Simulation summary

| formula | space group | theory | result |
|---|---|---|---|
| SbS2 | C2/m | r²SCAN+rVV10 | elastic tensor component C$_{44}$ 9.9 GPa; elastic tensor component C$_{55}$ 13.5 GPa; elastic tensor component C$_{66}$ 28.7 GPa; elastic tensor component C$_{15}$ 4.9 GPa; elastic tensor component C$_{25}$ -0.4 GPa; elastic tensor component C$_{35}$ -1.5 GPa |
| C$_{24}$H$_{42}$As$_{2}$Cl$_{2}$Pt | P$\bar{1}$ | r²SCAN+rVV10 | elastic tensor component C$_{44}$ 4.6 GPa; elastic tensor component C$_{55}$ 5.6 GPa; elastic tensor component C$_{66}$ 6.8 GPa; elastic tensor component C$_{14}$ 0.9 GPa; elastic tensor component C$_{15}$ -1.1 GPa; elastic tensor component C$_{16}$ 0.6 GPa |